First-principles data

Crystal; Space group; Functional; Density of states at the Fermi level [per eV per atom]
Cd3Au2Cs2; C2/m; DFT-r2SCAN; 0.33